[transition-state theory on rev-vdW-DF2//r²SCAN+rVV10] amorphous Al2O3 with 7.2 OH per 100 Å² of surface, diethylzinc adsorbed, 1.11 nm² cell (remark: not checked against measurements; one patch of a glass that a learned potential made; the slab has a lower form): Arrhenius Ea for molecular desorption at 250 °C = 0.76 eV, log10(k_des/s⁻¹) for molecular desorption at 150 °C = 8.2, log10(k_des/s⁻¹) for molecular desorption at 250 °C = 10.0, log10(k_des/s⁻¹) for molecular desorption at 350 °C = 11.1, log10(k_des/s⁻¹) for molecular desorption at 450 °C = 12.0
[RPBE//r²SCAN+rVV10] SiO2(0001) (α-quartz, initially bare, Si-O-Si terminated) after O → 2 Cl substitution at 2.8 sites/nm², reaction O(surface) + Cl2(g) → 2 Cl(surface) + 1/2 O2(g), 1.44 nm² cell (remark: not checked against measurements; a rebuilt layer, which a real surface needn't reach): average ΔE of reaction over the coverage range from zero to the present coverage = 0.93 eV
[scalar-relativistic r²SCAN] Li + Bi system (two neutral atoms in free space), lowest electronic state found, head-on collision, by centre-of-mass energy (remark: not checked against measurements; lacks spin-orbit coupling, which matters here): distance of closest approach at 1 eV = 1.896 angstrom, distance of closest approach at 3 eV = 1.706 angstrom, distance of closest approach at 10 eV = 1.392 angstrom, distance of closest approach at 30 eV = 1.092 angstrom, distance of closest approach at 100 eV = 0.807 angstrom
[DFT (LDA)] wurtzite AlN with Sb on 8.33% of the cation sites, stress-free, one quasi-random Al44Sb4N48 cell: ε⊥^S (static, E ⊥ c) = 10.88, c-axis static dielectric constant, strain-clamped = 13.17
[r²SCAN+rVV10] monoclinic (P21/c) HfO2, clamped to the polar phase's (001) plane at -3% biaxial strain, in its own lowest orientation: average dynamical charge of Hf, Born (transverse) = 5.16 e, average dynamical charge of O, Born (transverse) = -2.58 e
[DFT (r2SCAN)] an O vacancy holding one H in amorphous Ga-Zn oxide (Ga:Zn = 1:2), charge +1, with H bonded to Ga at 1.65 Å, Zn at 1.85 Å, and 2.84 Å from the nearest O (remark: a learned potential made the glass; this method's wavenumbers just missed their lab check): highest H vibrational frequency in the harmonic approximation = 1550 cm-1, Bader net charge on hydrogen = -0.46 e
[ωB97M-V/SMD//B3LYP-D4] reaction of the F⁻ anion with the silicon nitride model compound Si(NH2)3-NHSi(OH)3 to break the Si–N bond under aqueous conditions, 3 further explicit waters, etchant at 1 mol/L, associative path (remark: this method missed its lab check): relative electronic energy of intermediate 3 (adduct, separated reactants as zero) = -60.9 kJ/mol, ΔE_elec of hydrogen-transfer TS4 relative to infinitely separated reactants = -39.7 kJ/mol, E_rel of intermediate 4 (adduct, electronic energy, zero at isolated reactants) = -57.1 kJ/mol, electronic energy change from the separated reactants to the fifth transition state (silicon–nitrogen bond cleavage) = -43.3 kJ/mol, E_elec(PC) rel. to isolated reactants = -110.4 kJ/mol
[DFT (r2SCAN)] InGaZnO4 [P2/m, monoclinic], aluminum-fluorine pair (AlGa–FO), Ga and Zn ordered in rows, charge +1, on the O site with 1 Ga at 1.94 Å and 3 In at 2.21 to 2.23 Å, atom: Al with 4 O at 1.77 to 1.91 Å and 1 F at 2.04 Å, part of the defect: ground-state partial charge on aluminum from Bader analysis = 2.50 e
[r²SCAN+rVV10] one Zn atom on a free-standing pristine HfSe2 monolayer with the octahedral 1T structure (remark: this method missed its lab check): binding energy at the most stable site, relative to the free atom (positive = bound) = 0.20 eV, adsorption energy at the most stable site relative to bulk Zn, negative if more stable than the bulk = 1.48 eV
[RPBE] W in the Σ11 (113) symmetric grain boundary with a [1-10] tilt axis in bcc Mo, 1.01 solute atoms per nm² (remark: the same calculation in r2SCAN missed its lab check; the solute's site lies off the boundary plane): E_seg at the most stable site (reference: most stable site in bulk Mo, negative = bound) = 0.01 eV
[HSE06 + a hydrogenic model with r²SCAN's band mass] hexagonal GaN, oxygen on the nitrogen site (ON) (remark: the host's gap may be too narrow; this method missed its lab check): ε(+/0) − Ev = 3.19 eV, Ec − ε(+/0) = 0.03 eV; vs experiment: GaN (P63mc): defect level below the conduction band 33.21 meV (for O, donor); GaN (wurtzite, P63mc): defect level below the conduction band 0.03 eV (for O, donor, on N site)
[DD-RSH-CAM] beta-Si3N4, gold interstitial (Au_{i}) (remark: a lower state may be missing; spin-orbit coupling matters here, and is left out; less sure for a partly filled d or f shell; a charge may not be stable; this method missed its lab check): ε(+/0) − Ev = 4.15 eV, Ec − ε(+/0) = 2.74 eV, ε(0/-) − Ev = 4.35 eV, Ec − ε(0/-) = 2.53 eV
[RPBE] fcc Ag symmetric tilt Σ5 (310)/[001] GB with Ga solute, one solute atom per 1.07 nm² (remark: only its sign in r2SCAN was checked against measurements): solute-induced change in the work of separation per solute atom in the Rice-Wang model, solute staying where cleavage leaves it (negative = embrittling) = 0.12 eV
[r²SCAN+rVV10] wurtzite GaN with 12.5% Li and 25% Hf on the cation sublattice, stress-free, one quasi-random Ga30Hf12Li6N48 cell: mean Born effective charge of nitrogen at right angles to the c axis = -2.72 e, mean Z*∥(N), parallel to c = -2.98 e
[transition-state theory on rev-vdW-DF2//r²SCAN+rVV10] bare Ru(0001) surface, reaction Hf(NEtMe)4 → C12H31HfN4* + H* (by C-H scission; Hf(NEtMe)4 = tetrakis(ethylmethylamido)hafnium) at a full inhibitor layer of butylphosphonic acid (bound by BuPO3H2 → PC4H10O3* + ½ H2; 5.7 per nm²), less one molecule per cell,, 1.57 nm² cell, gas at 10 Pa (remark: not checked against measurements; from a constrained structure, not a true saddle; the final products' energy is unknown; the reference layer relaxed to a lower form; with estimated vibrations): log10 of the site-normalised net rate (s⁻¹) at 150 °C, parallel reactions not considered = -44.6, log10 of the site-normalised net rate (s⁻¹) at 250 °C, parallel reactions not considered = -37.5, log10 of the site-normalised net rate (s⁻¹) at 350 °C, parallel reactions not considered = -32.5
[rev-vdW-DF2] COH adsorbed on Si-terminated Mo5Si3(110): adsorbate net charge from Bader charge analysis = -0.53 e, adsorption-induced work function change at a coverage of one adsorbate per 1.01 nm² = -0.28 eV, largest harmonic frequency of the adsorbed species = 3498 cm-1
[HSE06 on r²SCAN geometries] amorphous In-Ga-O with In:Ga = 3:1, In atom (bonded to 6 O at 2.09 to 2.55 Å), defect-free, quenched sample 1 (remark: such values missed their lab check, which had only other elements; a learned potential made the glass): ¹¹⁵In nuclear quadrupole coupling constant (C_Q) = 345 MHz
[r²SCAN+rVV10//rev-vdW-DF2] reaction Mo(N(CH3)2)N* → MoN* + N(CH3)2* on Mo/N-terminated β-Mo2N(001) (remark: the same calculation in rev-vdW-DF2 missed its lab check): reaction barrier measured from the adsorbed reactant = 1.27 eV
[PBE0-D3(BJ)] the gas-phase reaction SiH2I2 + NH3 → SiHI2(NH2) + H2: transition-state imaginary wavenumber (magnitude) = 1505 cm-1, RTS(N-H) for bond breaking = 1.264 angstrom, RTS(Si-H) for bond breaking = 1.776 angstrom, forming H-H bond length in the transition state = 1.084 angstrom, Si-N distance of the forming bond at the TS = 1.837 angstrom
[DFT (r2SCAN)] amorphous mixed oxide of indium, gallium and zinc in the atomic proportions 5:1:6, Zn atom (neighbours O at 1.91, 1.94, 1.96 and 2.37 Å; nearest metal Zn at 2.72 Å; 3.84 Å from the defect) at an O vacancy holding one H (charge 0; as H on metal; the missing O was bonded to 3 In and 1 Zn; nearest metals Zn at 1.9 Å, In at 2.5 Å, Zn at 2.6 Å, In at 2.6 Å and In at 2.8 Å) (remark: a learned potential made the glass; the structure isn't a minimum in HSE06; it may ionize in a larger cell; this form is never the stable one in HSE06): s-channel spin population in the atom's projector augmented-wave sphere = 0.024 electrons, spin-up minus spin-down p occupancy of the atom's PAW sphere = 0.020 electrons, d-projected spin population within the atomic PAW sphere = 0.007 electrons
[PBEsol + spin-orbit coupling + Landauer transport] Σ17 (410)[001] symmetric tilt grain boundary in rock-salt TaC (remark: the same calculation in r2SCAN missed its lab check on pure metals' clean boundaries): specific resistance = 3.98 fΩ m², mean electron reflection probability = 79.7 %, ballistic Landauer conductance per unit area = 0.2004 ×10¹⁵ S/m²
[HSE06 (relaxed in HSE06)] a-In-Ga-O (In:Ga = 1:5) containing an F_i defect, mean over sites, Fermi level at the conduction band minimum, against ½F2 (remark: a learned potential made the glass; not checked against measurements): E_f (q = -1) = -3.33 eV
[r²SCAN+rVV10] monoclinic ZrO2 (P21/c) with compensating vacancies on 3.12% of the O sites and 6.25 cat.% Sr successively filling adjacent cation planes perpendicular to the b axis of the polar phase, stress-free, Zr30Sr2O62 cell: mass density = 5.723 g/cm^3, effective IR-active phonon frequency = 334 cm-1
[scalar-relativistic r²SCAN] Pd + W system (two neutral atoms in free space), lowest electronic state found: HOMO eigenvalue at an interatomic distance of 1.5 Å = -3.35 eV, HOMO eigenvalue at an interatomic distance of 1.6 Å = -3.50 eV, HOMO eigenvalue at an interatomic distance of 1.8 Å = -3.93 eV, HOMO eigenvalue at an interatomic distance of 2 Å = -4.12 eV, HOMO eigenvalue at an interatomic distance of 2.2 Å = -4.20 eV
[transition-state theory on r²SCAN+rVV10] bare TiN(100), reaction [C2H6N]* + Ru(chd)(CO)3 → [C2H6N]Ru(chd)(CO)2* + CO (Ru(chd)(CO)3 = tricarbonyl(1,3-cyclohexadiene)ruthenium) at a full inhibitor layer of bis(dimethylamino)dimethylsilane (bound by SiMe2(NMe2)2 → SiC4H12N* + C2H6N*; 1.1 per nm²), 1.78 nm² cell, gas at 10 Pa (remark: not checked against measurements; a spectator ligand has slipped on or left its metal; from a constrained structure, not a true saddle; its electronic state is in doubt; the true top may be higher; with estimated vibrations): Arrhenius activation energy at 250 °C, relative to the adsorbed state = 2.47 eV, log10 of the pre-exponential factor for the reaction from the adsorbed state in s⁻¹ at 250 °C = 13.1, log10(k/s⁻¹) from the adsorbed state at 250 °C = -10.7, log10(k_rev/s⁻¹) at 250 °C = 2.8, log10 of the reactive sticking coefficient at 250 °C = -20.9
[CCSD(T)//ωB97X-D3(BJ)] the gas-phase dissociative ionization e⁻ + SeH(OEt) → Se(OEt) + H⁺ + 2 e⁻ (remark: not checked against measurements): thermodynamic threshold (T = 0 K) = 16.58 eV
[LC-ωPBE-D3(BJ)/SMD//B3LYP-D4] Hf–N bond scission by HF(aq) in the Hf(OH)3-NHHf(OH)3 cluster model of an oxidized Hf nitride surface, 3 further explicit waters, etchant at 1 mol/L, a path on which the metal first binds the new group (remark: this method missed its lab check; rough, as its top isn't a saddle; the metal has fewer neighbors than in many solids, so may react far more easily than its film; the metal may hold too few waters; ωB97M-V's barriers on metals are below measured ones; forms with a further bridge, which can be much lower, were left out): activation free energy at 25 °C (largest rise from the reactants or any earlier minimum) = 47.0 kJ/mol, common logarithm of the transition-state theory (TST) rate per bond per second in 1 molar etchant at 25 °C = 4.6
[DFT (r2SCAN)] RhSi [P2_13, cubic], glide by [100] on the (001) slip plane, between atomic planes 1.43 Å apart: Burgers vector magnitude of the slip = 4.683 angstrom
[DFT (r2SCAN)] TaSi2 [P6_222, hexagonal], vacancy-mediated migration of platinum, on Ta's site, paired with a vacancy of Ta (remark: this method missed its lab check; an upper bound): Ea for diffusion at constant cv = 5.43 eV
[ωB97X-D3(BJ)] reactant complex of the gas-phase reaction Al(CH3CH(CH3)O)(CH3)2 + Si(NH2)(OSiH3)3 → Al(CH3)2(NH2) + Si(OSiH3)3(OCH(CH3)2), singlet; second reactant: a molecular model of an amino group on oxide; surface modeled: silicon oxynitride: d(Al–O) for the bond broken by the reaction = 1.77 angstrom, Mayer bond order of the Al–O bond broken in the reaction = 0.84, d(Si–N) for the bond broken by the reaction = 1.77 angstrom, Mayer bond order of the Si–N bond broken in the reaction = 1.04, separation of the aluminum and nitrogen atoms between which the reaction forms a bond = 2.04 angstrom, Al–N Mayer BO (bond made in the reaction) = 0.56
[PW6B95-D3(BJ)//ωB97X-D3(BJ)] the gas-phase insertion WCl5 + SiCl2 → W(SiCl3)Cl4 (remark: the same calculation in ωB97M-V missed its lab check on transition metals' reaction enthalpies; strong spin-orbit coupling is left out): ΔHr(T = 298 K) = -159.0 kJ/mol
[r²SCAN-D4/SMD//B3LYP-D4 with 12 explicit outer waters] aqueous equilibrium [TaO(OH)4(H2O)]⁻ + C2H2O4 ⇌ [Ta(C2O4)(OH)4]⁻ + 2 H2O, ligand, in any protonation state: oxalate (remark: not checked against measurements, and ωB97M-V/SMD's mean absolute error on binding constants is 1.8 log units): log K value for the reaction at 25 °C = 13.7